Calculated properties

At the DD-PBE0 level, N on O's site in amorphous InGaZnO4 (cooled at 270 K/ps) (at an O site originally bonded to Ga at 1.84 Å, Zn at 2.05 Å, In at 2.14 Å, Zn at 2.18 Å, Fermi level at the conduction band minimum, against ½N2 and ½O2) (remark: a learned potential made the glass; not checked against measurements, and a related check on crystals missed; a single hole may be bound too weakly; one site in one model) shows a ΔE<sub>f</sub> (charge 0) of 4.96 eV.
According to r2SCAN, H_i near the interfaces of HfO<sub>2</sub> with a SiO<sub>2</sub> interlayer on Si(110) (2.7 Å into the amorphous SiO2 from interface 3, the second interface of SiO2 with HfO2, bonded to 1 O at charge +1, bonded to 2 Hf at charge -1, Fermi level at the VBM of Si, against H2 molecules) (remark: one site in one model; not checked against measurements) has a ΔE<sub>f</sub>, charge state 0 of 2.25 eV.
According to RPBE//rev-vdW-DF2, WO(OH) adsorbed on the W (110) facet (remark: the same calculation in rev-vdW-DF2 missed its lab check) has a formation energy (reference species: W(s), H<sub>2</sub>O(g), H<sub>2</sub>(g)) of -1.45 eV.
According to optB88-vdW//rev-vdW-DF2, Ru(C<sub>6</sub>H<sub>6</sub>) adsorbed on the Ru (0001) facet (remark: the same calculation in rev-vdW-DF2 missed its lab check) has a formation energy (reference species: Ru(s), CH<sub>4</sub>(g), H<sub>2</sub>(g)) of 5.59 eV.
According to RPBE//rev-vdW-DF2, CHCHCHCHCCH adsorbed on Si-terminated PtSi(011) (axes b < a < c) (remark: the same calculation in rev-vdW-DF2 missed its lab check) has a formation energy (reference species: CH<sub>4</sub>(g), H<sub>2</sub>(g)) of 8.13 eV.
According to r2SCAN+rVV10//rev-vdW-DF2, NH2 adsorbed on Si-terminated tetragonal MoSi2(112) precovered with 9.7 N per nm² (1.24 nm² cell) (remark: the same calculation in rev-vdW-DF2 missed its lab check on clean surfaces; the surface itself rearranges; the layer has a lower arrangement that the search missed; may include a further rebuilding of the surface) has a formation energy (reference species: NH<sub>3</sub>(g), H<sub>2</sub>(g)) of -1.59 eV and a ΔΔE_ads vs. clean surface (positive = weaker binding) of -0.48 eV.
According to HSE06, a-Ga<sub>2</sub>O<sub>3</sub> with interstitial H (mean over 5 sites with 3 Ga around the hydroxyl's O, Fermi level at the conduction band minimum, against ½H2) (remark: a learned potential made the glass; not checked against measurements) has a ΔE<sub>f</sub> (charge +1) of 0.30 eV.
At the r2SCAN+rVV10//rev-vdW-DF2 level, Ni(CH3NC(CH3)NCH2) adsorbed on Ni-terminated δ-Ni2Si(100) (axes b < a < c) (remark: the same calculation in rev-vdW-DF2 missed its lab check) shows an E<sub>f</sub> (vs. Ni(s), CH<sub>4</sub>(g), NH<sub>3</sub>(g), H<sub>2</sub>(g)) of 3.90 eV.